Calculated properties

We ran r2SCAN+rVV10 on the reaction NH2* + imidazole → N2C3H3* + NH3 on amorphous Si3N4 with 4.3 NH2 and 4.3 NH per nm² (1.16 nm² cell) (remark: its edge-sharing tetrahedra may be unusually reactive; one patch of a glass that a learned potential made; other bonds change too; the slab has a lower form) and found that its d(Si–N) of the new bond in the product is 1.79 Å.